Sn<sub>2</sub>In<sub>6</sub>Pd [Amm2] | r2SCAN meta-GGA | E_above_hull 61 meV/atom
VAgZn2 [P4/mmm] | r2SCAN meta-GGA | E_above_hull 38 meV/atom
WTa<sub>3</sub>Se<sub>8</sub> [Cm] | r²SCAN+rVV10 | E_above_hull 4 meV/atom
RbUS<sub>2</sub>O<sub>8</sub> [P6<sub>3</sub>/mmc] | r²SCAN+U | E_above_hull 22 meV/atom
CoEuF<sub>6</sub> [P-1] | r²SCAN+U | E_above_hull 67 meV/atom | mass per unit volume 4.53 g/cm³
WO2 [I41md] | r2SCAN meta-GGA | E_above_hull 35 meV/atom | cohesive energy E<sub>c</sub> 6.62 eV atom⁻¹ | density of states at the Fermi level 0.14 per eV per atom | band value of the electronic specific heat coefficient 0.96 mJ/(mol K²) | mass per unit volume 10.71 g/cm³ | DFT+SOC formation energy -2.049 eV atom⁻¹; vs lab value: WO2 (MoO2 type, monoclinic, P21/c): density = 10.82 g/cm³ (X-ray); WO2 (P21/c): cohesive energy = 6.71 eV per atom (heats of formation), formation enthalpy = -570 kJ/mol (298 K)
Ca8PN4 [F-43m] | r2SCAN meta-GGA | E_above_hull 103 meV/atom | cohesive energy E<sub>c</sub> 3.97 eV atom⁻¹
WVO<sub>4</sub> [Cmcm] | r²SCAN+U | E_above_hull 0.0 meV/atom | mass per unit volume 7.58 g/cm³
Bi<sub>2</sub>GaIn<sub>8</sub> [C2/m] | r2SCAN meta-GGA | E_above_hull 89 meV/atom
V<sub>6</sub>O<sub>5</sub>F<sub>19</sub> [P1] | r²SCAN+U+rVV10 | E_above_hull 19 meV/atom
BiKCsF<sub>6</sub> [P-31c] | r2SCAN meta-GGA | E_above_hull 76 meV/atom | cohesive energy E<sub>c</sub> 3.62 eV atom⁻¹ | mass per unit volume 3.76 g/cm³ | DFT+SOC formation energy -2.547 eV atom⁻¹
UK<sub>2</sub>Rb<sub>3</sub>O<sub>6</sub> [C2/m] | r2SCAN meta-GGA | E_above_hull 39 meV/atom | cohesive energy E<sub>c</sub> 4.39 eV atom⁻¹ | mass per unit volume 4.75 g/cm³